Calculations on triclinic strontium zirconium vanadium oxide (SrZr₇VO₁₆) (P1, triclinic) with r²SCAN0 (remark: the magnetic order is undecided) yield a largest atomic moment of 2.30 μB, a magnetisation of 0.11 T and a lead of parallel spins over the best other order of 0.0 meV per magnetic atom.

With DFT-r2SCAN, we obtain for tetragonal Ni-Pt-Ga compound Ni₃Pt₄Ga (I4/mmm, tetragonal) a largest atomic moment of 0.97 μB, a magnetisation of 0.37 T, a size of the spin polarisation at Fermi level of 57 % and a lead of parallel spins over the best other order of 9 meV per magnetic atom.

With r²SCAN+U, we obtain for triclinic Mg₁₄FeSnSi₈O₃₂ (P1̄, triclinic) (remark: the magnetic order is undecided) a largest atomic moment of 3.50 μB, a magnetisation of 0.08 T and a lead of parallel spins over the best other order of 0.0 meV per magnetic atom.

Calculations on Ba8Sr23RuO32 (Pmmm) with DFT-r2SCAN yield a largest atomic moment of 2.30 μB, a magnetisation of 0.00 T and a lead of parallel spins over the best other order of -4 meV per magnetic atom.

Calculations on tetragonal uranium cobalt germanide (UCo₂Ge₂) (I4/mmm, tetragonal) with DFT-r2SCAN yield a largest atomic moment of 2.30 μB, a magnetisation of 0.04 T, a size of the spin polarisation at Fermi level of 11 % and a lead of parallel spins over the best other order of -70 meV per magnetic atom.

With r²SCAN+rVV10, we obtain for hexagonal VMoSe₂S₂ (P6̄m2, hexagonal) (remark: the magnetic order is undecided) a largest atomic moment of 0.97 μB, a magnetisation of 0.10 T, a size of the spin polarisation at Fermi level of 9 % and a lead of parallel spins over the best other order of 0.0 meV per magnetic atom.

With r²SCAN+U+rVV10, we obtain for tetragonal copper cadmium fluoride (CuCdF₄) (I4/mcm, tetragonal) a largest atomic moment of 0.79 μB, a magnetisation of 0.00 T and a lead of parallel spins over the best other order of -1 meV per magnetic atom.

Calculations on monoclinic lanthanum tantalum oxide (La₅Ta₂O₁₂) (C2/m, monoclinic) with DFT-r2SCAN yield a largest atomic moment of 0.16 μB, a magnetisation of 0.00 T and a lead of parallel spins over the best other order of -9 meV per magnetic atom.

Calculations on triclinic bismuth tantalum oxide (Bi₃Ta₁₃O₃₆) (P1, triclinic) with DFT-r2SCAN yield a largest atomic moment of 0.80 μB, a magnetisation of 0.00 T and a lead of parallel spins over the best other order of -1 meV per magnetic atom.

Calculations on rhombohedral barium oxide (Ba₃O) (R3̄, rhombohedral) with DFT-r2SCAN yield a largest atomic moment of 0.06 μB, a magnetisation of 0.08 T and a size of the spin polarisation at Fermi level of 52 %.

With r²SCAN+U, we obtain for Ba24NiV7O40 (I-4m2) (remark: the magnetic order is undecided) a largest atomic moment of 1.54 μB, a magnetisation of 0.03 T and a lead of parallel spins over the best other order of 0.0 meV per magnetic atom.

Calculations on cubic strontium copper ruthenium oxide (SrCu₃Ru₄O₁₂) (Im3̄, cubic) with DFT-r2SCAN yield a largest atomic moment of 0.94 μB, a magnetisation of 0.28 T and a size of the spin polarisation at Fermi level of 100 %.